γ-In2Se3 was studied in r²SCAN, where its κL along the highest-κ direction at room temperature (r2SCAN, BTE) equals 1.28 W/(m K). Within r2SCAN+rVV10, Zn2HgMgSe4 (I-42m) is found to have a κL along the highest-κ direction at room temperature (r2SCAN, BTE) of 2.63 W/(m K). In experiments on SnCdP2 (I-42d), the thermal conductivity is 14 W/(m K) (chalcopyrite, 300 K). Within r²SCAN, chalcopyrite SnCdP2 (I-42d) (temperature: 300) is found to have a κL along the highest-κ direction at room temperature (r2SCAN, BTE) of 17.56 W/(m K), a κL (avg., isotopically pure, 300 K, r2SCAN-BTE) of 17.86 W/(m K), a four-phonon contribution to the total scattering rate of heat-carrying phonons at room temperature (BTE, r2SCAN) of 16.6 %, a phonon mean free path at 50% cumulative lattice thermal conductivity at room temperature (BTE, r2SCAN) of 330.6 nm, a BTE-calculated LTC along the a axis at room temperature using r2SCAN of 16.88 W/(m K) and a lattice thermal cond. κ_latt ∥ b (T = 300 K, r2SCAN, Boltzmann eq.) of 16.88 W/(m K). ordered Mg0.5Cd0.5Se (Pna21) (temperature: 300) was studied in r2SCAN+rVV10, where its κL along the highest-κ direction at room temperature (r2SCAN, BTE) equals 4.79 W/(m K), its κL (avg., isotopically pure, 300 K, r2SCAN-BTE) equals 4.37 W/(m K), its four-phonon contribution to the total scattering rate of heat-carrying phonons at room temperature (BTE, r2SCAN) equals 18.0 %, its phonon mean free path at 50% cumulative lattice thermal conductivity at room temperature (BTE, r2SCAN) equals 107.2 nm, its BTE-calculated LTC along the a axis at room temperature using r2SCAN equals 3.96 W/(m K) and its lattice thermal cond. κ_latt ∥ b (T = 300 K, r2SCAN, Boltzmann eq.) equals 4.08 W/(m K). Ga2Ag2Se3S (C2) was studied in r²SCAN, where its κL along the highest-κ direction at room temperature (r2SCAN, BTE) equals 0.56 W/(m K). GaCd2AgS4 (Pmn21) was studied in r²SCAN, where its κL along the highest-κ direction at room temperature (r2SCAN, BTE) equals 2.06 W/(m K). Cu2MgSnTe4 (I-42m) was studied in r2SCAN+rVV10, where its κL along the highest-κ direction at room temperature (r2SCAN, BTE) equals 6.46 W/(m K). Na2GeSe3 (P21/c) was studied in r²SCAN, where its κL along the highest-κ direction at room temperature (r2SCAN, BTE) equals 0.72 W/(m K).